Computed values

Compound & Symmetry & System & Theory & Remark & Lowest zone-centre optic mode frequency (negative when imaginary) [cm-1] \\
\hline
GaMn$_{5}$ & Cmmm, No. 65 & - & MACE-MPA-0 (machine-learned potential) & doubtful: it relaxed to a cell whose proportions differ from the given one's by over 8% & 113.9 \\
Fe$_{2}$MnTa$_{3}$ & P4/mmm, No. 123 & - & PET-OMat-S (machine-learned potential) & - & 74.86 \\
Y$_{2}$ZnGeN$_{4}$ & I-42m, No. 121 & - & PET-OMat-S (machine-learned potential) & - & 132.2 \\
Nb$_{4}$P$_{5}$ & I4/m, No. 87 & - & MACE-MPA-0 (machine-learned potential) & - & 51.36 \\
NiKCl$_{3}$ & Pm-3m, No. 221 & - & SevenNet-l3i5 (machine-learned potential) & not the ground state & 74.37 \\
Pt$_{2}$YGe$_{2}$ & P4/nmm, No. 129 & - & PET-OMat-S (machine-learned potential) & - & 46.18 \\
C$_{22}$H$_{18}$O$_{2}$ & P-1, No. 2 & under an applied pressure of 2 GPa & CHGNet 0.3.0+D3(BJ) (machine-learned potential) & doubtful: it relaxed to a cell whose proportions differ from the given one's by over 8% & 33.90 \\
WGd$_{2}$O$_{6}$ & I-42m, No. 121 & - & CHGNet 0.3.0 (machine-learned potential) & - & 48.44 \\
MgZnLa2In2 & Immm & - & PET-MAD-S 1.6 (machine-learned potential) & - & -26.30 \\
AlHfN & P4/nmm, No. 129 & - & DFT (PBEsol) & - & 116.5 \\
NbTi$_{2}$CrN$_{4}$ & C2/m, No. 12 & - & MACE-MPA-0 (machine-learned potential) & - & 101.5 \\
Sc$_{4}$InC$_{2}$Pb & P-6m2, No. 187 & - & PET-OMAD-S (machine-learned potential) & - & 36.75 \\
Lu2Bi4O9 & C2/m & - & MACE-MPA-0 (machine-learned potential) & - & -27.46 \\
Zn$_{2}$SrRb$_{2}$S$_{4}$ & C2/m, No. 12 & - & SevenNet-0 (machine-learned potential) & - & 44.37 \\
Mo$_{5}$V$_{3}$ & Im-3m, No. 229 & - & SevenNet-l3i5 (machine-learned potential) & - & 106.0 \\
TaV2CrN4 & R3m & - & PET-OMat-S (machine-learned potential) & - & 103.6 \\
LiYO$_{2}$ & P6$_{3}$/mmc, No. 194 & - & MACE-MPA-0 (machine-learned potential) & - & 16.21 \\
BiLi$_{3}$Se$_{4}$ & I-42m, No. 121 & - & PET-OMat-S (machine-learned potential) & - & 46.38 \\
VAg$_{3}$S$_{3}$Te & R3m, No. 160 & - & DFT (PBEsol) & - & 41.97 \\
HfRb$_{2}$Cl$_{4}$Br$_{2}$ & C2/m, No. 12 & - & PET-OMat-S (machine-learned potential) & - & 18.17 \\
KLaSn2O6 & P4/mmm & - & DFT (PBEsol) & - & 35.67 \\
In$_{7}$P$_{2}$As$_{4}$Sb & R3m, No. 160 & - & PET-OMAD-S+D3(BJ) (machine-learned potential) & - & 21.98 \\
PtCoAl & P63/mmc & - & MACE-MPA-0 (machine-learned potential) & - & -38.89 \\
LiAgSO4 & I-4 & - & MACE-MPA-0 (machine-learned potential) & - & 68.66 \\
Co$_{5}$Ta & C2/m, No. 12 & - & PET-OMat-S (machine-learned potential) & - & 124.4 \\
PtNiNb$_{6}$ & Pm-3, No. 200 & - & DFT (PBEsol) & - & 93.61 \\
Zr4C2SbS & P-6m2 & - & DFT (PBEsol) & - & 91.60 \\
Cu$_{2}$PdK$_{2}$Cl$_{8}$ & C2/m, No. 12 & - & DFT (PBEsol) & - & -84.60 \\
LaCoIr & Imma & at 10 GPa & r2SCAN meta-GGA & - & 71.84 \\
Rh$_{4}$HfLa$_{2}$Si$_{3}$ & P-4m2, No. 115 & - & PET-MAD-S 1.6 (machine-learned potential) & - & 57.39 \\
Ga2Al3As5 & Cm & - & PET-OMAD-S (machine-learned potential) & - & 66.00 \\
Np & P4/nmm, No. 129 & +2.4% (001) biaxial strain & DFT (PBEsol) & - & 63.13 \\